hybrid DFT (HSE06) run on silica (space group P6₃22, hexagonal) finished: calculated band gap = 7.30 eV; vs lab value: SiO2 (quartz, P3121): band gap 9.0 eV (approximate)
DFT (r2SCAN) run on Ge₆SiC (space group P3m1, trigonal), +1.5% biaxial strain in the (0001) plane finished: strain normal to the (0001) plane = -0.445 %
hybrid DFT (HSE06) run on AlB₂P₃ (space group P3m1, trigonal) finished: calculated band gap = 0.82 eV
DFT (PBEsol) run on LiYSSe (space group R3m) finished: mean electron effective mass = 0.42 m_e